DFT results

Calculations on Er3Cu4Si4 (Immm) with r²SCAN yield a square root of the per-axis mean-square displacement (MSD) of Er at 298 K of 0.068 Å, a square root of the per-axis mean-square displacement (MSD) of Cu at 298 K of 0.089 Å and a square root of the per-axis mean-square displacement (MSD) of Si at 298 K of 0.073 Å.
With r²SCAN, we obtain for A15 PtNb$_3$ (#223) a square root of the per-axis mean-square displacement (MSD) of Nb at 298 K of 0.073 Å and a square root of the per-axis mean-square displacement (MSD) of Pt at 298 K of 0.083 Å.
With r²SCAN, we obtain for Sr2PdF6 (Cmce) a square root of the per-axis mean-square displacement (MSD) of Sr at 298 K of 0.089 Å, a square root of the per-axis mean-square displacement (MSD) of Pd at 298 K of 0.086 Å and a square root of the per-axis mean-square displacement (MSD) of F at 298 K of 0.117 Å.
With r²SCAN, we obtain for niobium(IV) oxide (#12) a square root of the per-axis mean-square displacement (MSD) of Nb at 298 K of 0.062 Å and a square root of the per-axis mean-square displacement (MSD) of O at 298 K of 0.085 Å.
With r²SCAN, we obtain for BaLa2O4 (Pnma) a square root of the per-axis mean-square displacement (MSD) of Ba at 298 K of 0.095 Å, a square root of the per-axis mean-square displacement (MSD) of La at 298 K of 0.076 Å and a square root of the per-axis mean-square displacement (MSD) of O at 298 K of 0.104 Å.
With r2SCAN+U, we obtain for ferric orthophosphate-II a square root of the per-axis mean-square displacement (MSD) of Fe at 298 K of 0.072 Å, a square root of the per-axis mean-square displacement (MSD) of P at 298 K of 0.060 Å and a square root of the per-axis mean-square displacement (MSD) of O at 298 K of 0.077 Å.
With r²SCAN, we obtain for CdSiN$_2$ (#33) a square root of the per-axis mean-square displacement (MSD) of Cd at 298 K of 0.074 Å, a square root of the per-axis mean-square displacement (MSD) of Si at 298 K of 0.054 Å and a square root of the per-axis mean-square displacement (MSD) of N at 298 K of 0.066 Å.
With r²SCAN, we obtain for EuIr2P2 (P3221, no. 154) a square root of the per-axis mean-square displacement (MSD) of Eu at 298 K of 0.084 Å, a square root of the per-axis mean-square displacement (MSD) of Ir at 298 K of 0.066 Å and a square root of the per-axis mean-square displacement (MSD) of P at 298 K of 0.070 Å.
With r2SCAN+rVV10, we obtain for C$_8$H$_{10}$N$_4$NiO$_6$S$_2$ (#2) a square root of the per-axis mean-square displacement (MSD) of Ni at 298 K of 0.115 Å, a square root of the per-axis mean-square displacement (MSD) of C at 298 K of 0.115 Å, a square root of the per-axis mean-square displacement (MSD) of O at 298 K of 0.139 Å, a square root of the per-axis mean-square displacement (MSD) of N at 298 K of 0.123 Å, a square root of the per-axis mean-square displacement (MSD) of H at 298 K of 0.172 Å and a square root of the per-axis mean-square displacement (MSD) of S at 298 K of 0.126 Å.
With r²SCAN, we obtain for M-neodymium orthotantalate a square root of the per-axis mean-square displacement (MSD) of Nd at 298 K of 0.064 Å, a square root of the per-axis mean-square displacement (MSD) of Ta at 298 K of 0.060 Å and a square root of the per-axis mean-square displacement (MSD) of O at 298 K of 0.081 Å.
With r²SCAN, we obtain for zinc-blende manganese monoselenide (#216) a square root of the per-axis mean-square displacement (MSD) of Mn at 298 K of 0.131 Å and a square root of the per-axis mean-square displacement (MSD) of Se at 298 K of 0.122 Å.
Calculations on terbium scandate (#62) with r²SCAN yield a square root of the per-axis mean-square displacement (MSD) of Tb at 298 K of 0.071 Å, a square root of the per-axis mean-square displacement (MSD) of Sc at 298 K of 0.062 Å and a square root of the per-axis mean-square displacement (MSD) of O at 298 K of 0.081 Å.
Calculations on Hf$_3$Ca$_2$S$_8$ (#12) with r²SCAN yield a square root of the per-axis mean-square displacement (MSD) of Ca at 298 K of 0.108 Å, a square root of the per-axis mean-square displacement (MSD) of Hf at 298 K of 0.095 Å and a square root of the per-axis mean-square displacement (MSD) of S at 298 K of 0.100 Å.
Calculations on CuCaSb (#194) with r²SCAN yield a square root of the per-axis mean-square displacement (MSD) of Ca at 298 K of 0.105 Å, a square root of the per-axis mean-square displacement (MSD) of Cu at 298 K of 0.117 Å and a square root of the per-axis mean-square displacement (MSD) of Sb at 298 K of 0.091 Å.
Calculations on VBa$_2$Se$_4$ (#11) with r2SCAN+rVV10 yield a square root of the per-axis mean-square displacement (MSD) of Ba at 298 K of 0.123 Å, a square root of the per-axis mean-square displacement (MSD) of V at 298 K of 0.109 Å and a square root of the per-axis mean-square displacement (MSD) of Se at 298 K of 0.126 Å.
Calculations on SrLa2Se4 (I-42d) with r2SCAN+rVV10 yield a square root of the per-axis mean-square displacement (MSD) of Sr at 298 K of 0.096 Å, a square root of the per-axis mean-square displacement (MSD) of La at 298 K of 0.088 Å and a square root of the per-axis mean-square displacement (MSD) of Se at 298 K of 0.092 Å.
With r2SCAN+rVV10, we obtain for Th3P4-type Nd$_3$Te$_4$ a square root of the per-axis mean-square displacement (MSD) of Nd at 298 K of 0.118 Å and a square root of the per-axis mean-square displacement (MSD) of Te at 298 K of 0.101 Å.
Calculations on red copper oxide (#141) with r²SCAN yield a square root of the per-axis mean-square displacement (MSD) of Cu at 298 K of 0.133 Å and a square root of the per-axis mean-square displacement (MSD) of O at 298 K of 0.123 Å.
Calculations on CrGaS$_3$ (#15) with r²SCAN yield a square root of the per-axis mean-square displacement (MSD) of Ga at 298 K of 0.084 Å, a square root of the per-axis mean-square displacement (MSD) of Cr at 298 K of 0.073 Å and a square root of the per-axis mean-square displacement (MSD) of S at 298 K of 0.090 Å.
With r²SCAN, we obtain for BaSrAg2Se2F2 (P4mm) a square root of the per-axis mean-square displacement (MSD) of Ag at 298 K of 0.148 Å, a square root of the per-axis mean-square displacement (MSD) of Ba at 298 K of 0.096 Å, a square root of the per-axis mean-square displacement (MSD) of Sr at 298 K of 0.102 Å, a square root of the per-axis mean-square displacement (MSD) of Se at 298 K of 0.105 Å and a square root of the per-axis mean-square displacement (MSD) of F at 298 K of 0.110 Å.
Calculations on double perovskite ScBa$_2$SbO$_6$ with r²SCAN yield a square root of the per-axis mean-square displacement (MSD) of Ba at 298 K of 0.072 Å, a square root of the per-axis mean-square displacement (MSD) of Sc at 298 K of 0.060 Å, a square root of the per-axis mean-square displacement (MSD) of Sb at 298 K of 0.048 Å and a square root of the per-axis mean-square displacement (MSD) of O at 298 K of 0.081 Å.
Calculations on Ga$_2$Ca$_3$Si$_3$O$_{12}$ (#230) with r²SCAN yield a square root of the per-axis mean-square displacement (MSD) of Ca at 298 K of 0.071 Å, a square root of the per-axis mean-square displacement (MSD) of Ga at 298 K of 0.060 Å, a square root of the per-axis mean-square displacement (MSD) of Si at 298 K of 0.055 Å and a square root of the per-axis mean-square displacement (MSD) of O at 298 K of 0.068 Å.
With r²SCAN, we obtain for ordered Sc$_2$Se$_{0.5}$S$_{2.5}$ (#12) a square root of the per-axis mean-square displacement (MSD) of Sc at 298 K of 0.091 Å, a square root of the per-axis mean-square displacement (MSD) of Se at 298 K of 0.079 Å and a square root of the per-axis mean-square displacement (MSD) of S at 298 K of 0.095 Å.
With r²SCAN, we obtain for HgBaO$_2$ (#166) a square root of the per-axis mean-square displacement (MSD) of Ba at 298 K of 0.118 Å, a square root of the per-axis mean-square displacement (MSD) of Hg at 298 K of 0.129 Å and a square root of the per-axis mean-square displacement (MSD) of O at 298 K of 0.136 Å.